Computed values

amorphous HfO₂ film surface with an areal OH density of 6.7/nm², reaction O-H* + Hf(NMe2)4 → O-Hf(NMe2)3* + HNMe2 (Hf(NMe2)4 = tetrakis(dimethylamido)hafnium) at a full inhibitor layer of benzenethiol (bound by PhSH + OH* → C6H5S* + H2O; 4.2 per nm²), 1.19 nm² cell
functional: rev-vdW-DF2//r2SCAN+rVV10
remark: not checked against measurements; from a constrained structure, not a true saddle; one patch of a glass that a learned potential made
energy of the transition state with respect to the separated reactants: 2.47 eV
activation energy from the adsorbed state: 3.16 eV
shift of the transition-state energy by the inhibitor, inhibited less uninhibited surface, each at its best site: 4.14 eV

amorphous SiO₂ film surface with an areal OH density of 4.1/nm², reaction O-H* + Mo(cht)(CO)3 → O-Mo(CO)3(cht·H)* (Mo(cht)(CO)3 = tricarbonyl(cycloheptatriene)molybdenum) at a full inhibitor layer of bis(dimethylamino)dimethylsilane (bound by SiMe2(NMe2)2 + H* → SiC4H12N* + C2H7N; 2.1 per nm²), less one molecule per cell,, 1.45 nm² cell
functional: r2SCAN+rVV10
remark: not checked against measurements; a lower path may exist; one patch of a glass that a learned potential made; the reference layer relaxed to a lower form; the slab has a lower form
energy of the transition state with respect to the separated reactants: 0.82 eV
activation energy from the adsorbed state: 1.63 eV
shift of the transition-state energy by the inhibitor, inhibited less uninhibited surface, each at its best site: 0.77 eV

amorphous Al₂O₃ film surface with an areal OH density of 7.2/nm², reaction O-H* + Ru(tmm)(CO)3 → O-Ru(CO)3(tmm·H)* (Ru(tmm)(CO)3 = tricarbonyl(trimethylenemethane)ruthenium) at a full inhibitor layer of (dimethylamino)trimethylsilane (bound by SiMe3(NMe2) + H* → SiC3H9* + C2H7N; 2.7 per nm²), less one molecule per cell,, 1.11 nm² cell
functional: HSE06-D3(BJ)//r2SCAN+rVV10
remark: not checked against measurements; one patch of a glass that a learned potential made; the slab has a lower form
energy of the transition state with respect to the separated reactants: 0.54 eV
activation energy from the adsorbed state: 1.36 eV
shift of the transition-state energy by the inhibitor, inhibited less uninhibited surface, each at its best site: -0.11 eV
final-state energy with products adsorbed, relative to reactants at infinite separation: -0.47 eV

bare W(110) slab, reaction Hf(NMe2)4 → Hf(NMe2)3* + NMe2* (Hf(NMe2)4 = tetrakis(dimethylamido)hafnium) at a full inhibitor layer of 3-hexyne (bound by hexyne → C6H9* + ½ H2; 3.4 per nm²), 1.48 nm² cell
functional: rev-vdW-DF2//r2SCAN+rVV10
remark: not checked against measurements; from a constrained structure, not a true saddle
energy of the transition state with respect to the separated reactants: 3.14 eV
activation energy from the adsorbed state: 3.76 eV
shift of the transition-state energy by the inhibitor, inhibited less uninhibited surface, each at its best site: 6.14 eV

a-Si₃N₄ with an areal density of 4.3 per nm² for NH₂ and 4.3 per nm² for NH, reaction N-H* + Hf(NMe2)4 → N-Hf(NMe2)3* + HNMe2 (Hf(NMe2)4 = tetrakis(dimethylamido)hafnium) at a full inhibitor layer of butylamine (bound by BuNH2 → C4H11N*; 1.7 per nm²), 1.16 nm² cell
functional: optB88-vdW//r2SCAN+rVV10
remark: not checked against measurements; its edge-sharing tetrahedra may be unusually reactive; one patch of a glass that a learned potential made; the reference layer relaxed to a lower form; the slab has a lower form
energy of the transition state with respect to the separated reactants: -0.94 eV
activation energy from the adsorbed state: 0.46 eV
shift of the transition-state energy by the inhibitor, inhibited less uninhibited surface, each at its best site: 0.00 eV
final-state energy with products adsorbed, relative to reactants at infinite separation: -1.61 eV
overall reaction energy, separated reactants to separated products: -1.19 eV

bare Ru(0001) slab, reaction Ru(tmm)(CO)3 → C7H5O3Ru* + H* (by C-H scission; Ru(tmm)(CO)3 = tricarbonyl(trimethylenemethane)ruthenium) at a full inhibitor layer of ethanol (bound by EtOH → C2H5O* + ½ H2; 5.7 per nm²), 1.57 nm² cell
functional: r2SCAN+rVV10
remark: not checked against measurements; an unconfirmed saddle; the inhibitors move aside, over an unknown barrier
energy of the transition state with respect to the separated reactants: 0.71 eV
activation energy from the adsorbed state: 1.18 eV
shift of the transition-state energy by the inhibitor, inhibited less uninhibited surface, each at its best site: 4.34 eV